[transition-state theory on r²SCAN+rVV10] clean W(110), HfCl4 adsorbed, supercell area of 1.13 nm²: molecular desorption activation energy from the local Arrhenius slope at 250 °C = 2.98 eV, log10(ν_des / s⁻¹) for desorption of the intact molecule at 250 °C = 17.4, log10 of the first-order rate constant for molecular desorption in s⁻¹ at 150 °C = -18.1, log10 of the first-order rate constant for molecular desorption in s⁻¹ at 250 °C = -11.3, log10 of the first-order rate constant for molecular desorption in s⁻¹ at 350 °C = -6.7, log10 of the first-order rate constant for molecular desorption in s⁻¹ at 450 °C = -3.4
[transition-state theory on r²SCAN+rVV10] a-SiO2 with a surface OH coverage of 4.1 per nm², bis(ethylcyclopentadienyl)ruthenium adsorbed on a full inhibitor layer of trimethoxy(propyl)silane (bound by Si(nPr)(OMe)3 + H* → SiC5H13O2* + CH4O; 2.8 per nm²), less one molecule per cell,, supercell area of 1.45 nm² (remark: not checked against measurements; one patch of a glass that a learned potential made; the slab has a lower form; with estimated vibrations): molecular desorption activation energy from the local Arrhenius slope at 250 °C = 0.73 eV, log10(ν_des / s⁻¹) for desorption of the intact molecule at 250 °C = 18.2, log10 of the first-order rate constant for molecular desorption in s⁻¹ at 150 °C = 9.5, log10 of the first-order rate constant for molecular desorption in s⁻¹ at 250 °C = 11.2, log10 of the first-order rate constant for molecular desorption in s⁻¹ at 350 °C = 12.3
[transition-state theory on r²SCAN+rVV10] clean Mo(110), tricarbonyl(cycloheptatriene)molybdenum adsorbed on a full inhibitor layer of bis(dimethylamino)dimethylsilane (bound by SiMe2(NMe2)2 → SiC6H17N2* + ½ H2; 2.0 per nm²), supercell area of 1.54 nm² (remark: not checked against measurements; it binds more strongly between the inhibitors; with estimated vibrations): molecular desorption activation energy from the local Arrhenius slope at 250 °C = 0.61 eV, log10(ν_des / s⁻¹) for desorption of the intact molecule at 250 °C = 17.9, log10 of the first-order rate constant for molecular desorption in s⁻¹ at 150 °C = 10.7, log10 of the first-order rate constant for molecular desorption in s⁻¹ at 250 °C = 12.1, log10 of the first-order rate constant for molecular desorption in s⁻¹ at 350 °C = 13.0
[transition-state theory on HSE06-D3(BJ)//r²SCAN+rVV10] a-Al2O3 with a surface OH coverage of 7.2 per nm², MoF6 adsorbed on a full inhibitor layer of (dimethylamino)trimethylsilane (bound by SiMe3(NMe2) + H* → SiC3H9* + C2H7N; 2.7 per nm²), less one molecule per cell,, supercell area of 1.11 nm² (remark: not checked against measurements; one patch of a glass that a learned potential made; the slab has a lower form; with estimated vibrations): molecular desorption activation energy from the local Arrhenius slope at 400 °C = 0.88 eV, log10 of the first-order rate constant for molecular desorption in s⁻¹ at 250 °C = 9.3, log10 of the first-order rate constant for molecular desorption in s⁻¹ at 400 °C = 11.2, log10 of the first-order rate constant for molecular desorption in s⁻¹ at 550 °C = 12.4
[transition-state theory on optB88-vdW//r²SCAN+rVV10] clean Ru(0001), (1,3-cyclohexadiene)(p-cymene)ruthenium adsorbed on a full inhibitor layer of aniline (bound by aniline → C6H6N* + ½ H2; 1.9 per nm²), less one molecule per cell,, supercell area of 1.57 nm² (remark: not checked against measurements; crowded by its periodic images; with estimated vibrations): molecular desorption activation energy from the local Arrhenius slope at 250 °C = 2.35 eV, log10 of the first-order rate constant for molecular desorption in s⁻¹ at 150 °C = -8.3, log10 of the first-order rate constant for molecular desorption in s⁻¹ at 250 °C = -2.9, log10 of the first-order rate constant for molecular desorption in s⁻¹ at 350 °C = 0.7
[transition-state theory on rev-vdW-DF2//r²SCAN+rVV10] clean Cu(111), HfI4 adsorbed, supercell area of 0.88 nm² (remark: this method missed its lab check on desorption): molecular desorption activation energy from the local Arrhenius slope at 250 °C = 2.03 eV, log10 of the first-order rate constant for molecular desorption in s⁻¹ at 150 °C = -6.8, log10 of the first-order rate constant for molecular desorption in s⁻¹ at 250 °C = -2.1, log10 of the first-order rate constant for molecular desorption in s⁻¹ at 350 °C = 1.0, log10 of the first-order rate constant for molecular desorption in s⁻¹ at 450 °C = 3.2
[transition-state theory on rev-vdW-DF2//r²SCAN+rVV10] amorphous Si3N4 with 4.3 NH2 and 4.3 NH per nm², iodoethane adsorbed, 1.16 nm² cell (remark: not checked against measurements; one patch of a glass that a learned potential made; the slab has a lower form): molecular desorption activation energy from the local Arrhenius slope at 250 °C = 0.42 eV, log10 of the first-order rate constant for molecular desorption in s⁻¹ at 150 °C = 11.4, log10 of the first-order rate constant for molecular desorption in s⁻¹ at 250 °C = 12.4, log10 of the first-order rate constant for molecular desorption in s⁻¹ at 350 °C = 13.0
[transition-state theory on rev-vdW-DF2//r²SCAN+rVV10] bare TiN(100), butyltrihydroxysilane adsorbed, 1.16 nm² cell (remark: not checked against measurements): molecular desorption activation energy from the local Arrhenius slope at 250 °C = 1.66 eV, log10 of the first-order rate constant for molecular desorption in s⁻¹ at 150 °C = 1.7, log10 of the first-order rate constant for molecular desorption in s⁻¹ at 250 °C = 5.5, log10 of the first-order rate constant for molecular desorption in s⁻¹ at 350 °C = 8.1, log10 of the first-order rate constant for molecular desorption in s⁻¹ at 450 °C = 9.9
[transition-state theory on HSE06-D3(BJ)//r²SCAN+rVV10] amorphous MoO3 with 4.1 OH per nm² (a model of molybdenum's native oxide), tricarbonyl(1,3-cyclohexadiene)ruthenium adsorbed, 1.46 nm² cell (remark: not checked against measurements; an electron probably moves on adsorption; one patch of a glass that a learned potential made): molecular desorption activation energy from the local Arrhenius slope at 250 °C = 0.78 eV, log10 of the first-order rate constant for molecular desorption in s⁻¹ at 150 °C = 8.9, log10 of the first-order rate constant for molecular desorption in s⁻¹ at 250 °C = 10.7, log10 of the first-order rate constant for molecular desorption in s⁻¹ at 350 °C = 11.9, log10 of the first-order rate constant for molecular desorption in s⁻¹ at 450 °C = 12.7
[transition-state theory on optB88-vdW//r²SCAN+rVV10] a-HfO2 with a surface OH coverage of 6.7 per nm², MoO2Cl2 adsorbed on a full inhibitor layer of aniline (bound by aniline + OH* → C6H6N* + H2O; 4.2 per nm²), less one molecule per cell,, supercell area of 1.19 nm² (remark: not checked against measurements; one patch of a glass that a learned potential made; the adsorbed precursor has a lower state, perhaps behind a barrier; with estimated vibrations): molecular desorption activation energy from the local Arrhenius slope at 400 °C = 1.13 eV, log10 of the first-order rate constant for molecular desorption in s⁻¹ at 250 °C = 7.4, log10 of the first-order rate constant for molecular desorption in s⁻¹ at 400 °C = 9.8, log10 of the first-order rate constant for molecular desorption in s⁻¹ at 550 °C = 11.4